Calculated properties

Within r2SCAN+rVV10, triclinic C4H10I3NZr (P-1, No. 2) is found to have a bulk modulus of 8 GPa. La4Sb2N2S (C2/m) was studied in r2SCAN+rVV10, where its bulk modulus equals 40 GPa. monoclinic Cd2Ba5Sb4O2 (C2/m, No. 12) was studied in r2SCAN+rVV10, where its bulk modulus equals 44 GPa. MgZnO2 (I-42d) was studied in r2SCAN, where its bulk modulus equals 137 GPa.